{"formula": "AlInTe₃", "sg": "No. 9", "xc": "r2SCAN+rVV10", "electrons per atom (filled shells, Te 5p)": 4.3, "band centre from the valence band top (filled shells, Te 5p) [eV]": -2.46}
{"formula": "LiSr2TcO6", "sg": "P21/c", "xc": "DFT-r2SCAN", "electrons per atom (filled shells, Tc 4d)": 4.2, "band centre from the valence band top (filled shells, Tc 4d) [eV]": -4.82, "electrons per atom (filled shells, O 2p)": 5.0, "band centre from the valence band top (filled shells, O 2p) [eV]": -1.91}
{"formula": "BiTlSe₂", "sg": "No. 166", "xc": "r2SCAN+rVV10", "electrons per atom (filled shells, Tl 6s)": 1.9, "band centre from the valence band top (filled shells, Tl 6s) [eV]": -4.93, "electrons per atom (filled shells, Tl 6p)": 1.0, "electrons per atom (filled shells, Bi 6s)": 2.0, "band centre from the valence band top (filled shells, Bi 6s) [eV]": -10.61, "electrons per atom (filled shells, Bi 6p)": 2.3}
{"formula": "Pd5Bi4", "sg": "C2/m", "xc": "DFT-r2SCAN", "electrons per atom (filled shells, Pd 4d)": 9.4, "band centre from the Fermi level (filled shells, Pd 4d) [eV]": -2.89, "electrons per atom (filled shells, Bi 6s)": 1.8, "band centre from the Fermi level (filled shells, Bi 6s) [eV]": -10.93, "electrons per atom (filled shells, Bi 6p)": 3.0, "band centre from the Fermi level (filled shells, Bi 6p) [eV]": -3.47}